First-principles data

Crystal & Symmetry & Case & Method & Remark & Result \\
\hline
monoclinic hafnium oxide & P2$_1$/c & O$_{i}$ center, charge -1, spin 1/2, about C1 symmetry, nucleus: Hf with 8 O at 2.06 to 2.31 Å, 2.1 Å from the atom with the most spin & DD-PBE0 on HSE06 geometries & this charge is never the stable one & Voronoi spin population of the atom -0.015 electrons \\
C$_2$H$_2$ on CsCl-type RuSi(110) terminated by both Ru and Si & - & - & detailed balance with unit sticking on rev-vdW-DF2 & this method missed its lab check on binding energies & log10 of the desorption rate constant in s⁻¹ at 200 °C -1.9; log10 of the desorption rate constant in s⁻¹ at 300 °C 1.5; log10 of the desorption rate constant in s⁻¹ at 400 °C 3.8 \\
bare Pnma-NiSi(010) (shortest cell edge along b) & - & surface Si atom (bonded to 4 Ni and Si, and to S of the adsorbate; level with the adsorbate-free surface's top heavy atom) beside reacted MeSH (split into CH3S (on Si) and H (on Si)), coverage 0.89 × 10¹⁴ cm⁻² & PBEsol ΔSCF on r²SCAN+rVV10 geometries & its lab check passed, but had no case like this; the thin slab distorts; the surface is metastable, as it has a lower form; other products may be lower & Si 2p3/2 core-level binding energy relative to E$_F$ (calibrated against one experimental peak) 99.74 eV; E$_B$(Si 2p3/2) − E$_B$(substrate Si 2p3/2) -0.02 eV \\
gaseous SeMe(vinyl)⁻ & - & doublet, in loosely held pieces, anion of: methyl(vinyl)selenium & ωB97X-D3(BJ) & the ion is at best metastable & zero-point energy E$_{ZP}$ 1.976 eV \\
interstitial O in amorphous In-Ga-Zn-O with an In:Ga:Zn atomic ratio of 3:1:1 & - & at a site where it rests at charge 0 as a peroxide ion, with O bonded to In at 2.16 Å, In at 2.19 Å, and O bonded to In at 2.16 Å, In at 2.19 Å, Zn at 2.48 Å, Fermi level at the conduction band minimum, against ½O2 & HISS & a learned potential made the glass; not checked against measurements, and a related check on crystals missed; one site in one model & E$_{form}$, charge state 0 0.75 eV; E$_{form}$, charge state -2 -1.16 eV \\
the aqueous cleavage of the Si-N bond of Si(NH2)3-NHSiF3 (a cluster model of silicon nitride) by HF & - & 3 further explicit waters, etchant at 1 mol/L, associative path & B3LYP-D4/C-PCM & this method missed its lab check; probably overstates the barrier, as another protonated group would leave first; ωB97M-V's Si-N barriers are far below those from measured etch rates & G(top) − G(bottom) at 25 °C for the two points that set the ωB97M-V barrier 89.1 kJ/mol \\
gas-phase dissociative ionization e⁻ + EtPO3H2 → CH3CH2PO2OH + H⁺ + 2 e⁻ & - & parent molecule: ethylphosphonic acid & PBE0-D3(BJ)//ωB97X-D3(BJ) & not checked against measurements & thermodynamic energy threshold E$_{thr}$ at 0 K 18.23 eV \\
B3 aluminum arsenide & - & Fe$_{i}$ center & hybrid DFT (HSE06) & a lower state may be missing; this method missed its lab check on levels & zero-phonon line for electron capture in charge state +2 1.72 eV; lattice reorganization energy λ (e⁻ capture, initial q = +2) 0.31 eV; peak emission energy E$_{em}$ for electron capture at charge +2 (if radiative) 1.42 eV; PL band width W(300 K) for electron capture by the +2 state 0.31 eV \\
clean surface of InGaZnO$_4$ in the amorphous phase & - & C atom (bonded to 2 F and C, and to O of the surface; one of 2 alike) of intact adsorbed hexafluorobutadiene, coverage 0.86 × 10¹⁴ cm⁻² & PBEsol ΔSCF on r²SCAN+rVV10 geometries & not checked against measurements; one small patch, and a learned potential made the glass; a bond of the surface opens & C 1s core-level shift (CLS) from the line of C with bonds to 2 F and to C in gas-phase C$_4$F$_6$ 0.05 eV \\
monoclinic (P21/c) ZrO2 with N on 1.56% of the anion sites and F on 1.56% of the anion sites & - & no applied stress or strain, modeled with a Zr$_{32}$O$_{62}$NF cell & r²SCAN+rVV10 & not checked against measurements & smallest pseudocubic lattice constant 5.141 Å; pseudocubic lattice parameter b$_{pc}$, with a$_{pc}$ ≤ b$_{pc}$ ≤ c$_{pc}$ 5.226 Å; longest pseudocubic axis 5.306 Å \\
layered hexagonal AlN (constrained planar) with 8.33% of the cations replaced by La in complete columns along the c axis & - & no applied stress or strain, modeled with an Al$_{44}$La$_4$N$_{48}$ cell & DFT-PBEsol & not checked against measurements & energy difference from the wurtzite phase, E − E$_{wurtzite}$ 250.9 meV per formula unit \\
Tc–In pair (neutral atoms, isolated) & - & most stable electronic state found, E = 0 for the dissociated atoms & scalar-relativistic LDA & not checked against measurements & V(r = 0.35 Å) 8312.4 eV; V(r = 0.4 Å) 5694.4 eV; V(r = 0.45 Å) 4069.7 eV; V(r = 0.5 Å) 3013.5 eV; V(r = 0.6 Å) 1724.2 eV; V(r = 0.7 Å) 996.5 eV \\